Sr5In2Bi6 (Pbam) by DFT-r2SCAN -> magnetization M 0.0 μ_B/atom
CsPdSn (Pnma) by r²SCAN+rVV10 -> magnetization M 0.0 μ_B/atom
AuSi (Cmcm) by DFT-PBEsol -> magnetization M 0.0 μ_B/atom
SrAl(BO3)F2 (P-62c) by DFT-r2SCAN -> magnetization M 0.0 μ_B/atom
YPdGa (Pnma) by r²SCAN+rVV10 -> magnetization M 0.0 μ_B/atom
AgGaO2 (Pna21) by r²SCAN+rVV10 -> magnetization M 0.0 μ_B/atom
ScNiSn (Pnma) by DFT-r2SCAN -> magnetization M 0.0 μ_B/atom
B20 PdGa by revTPSS -> magnetization M 0.0 μ_B/atom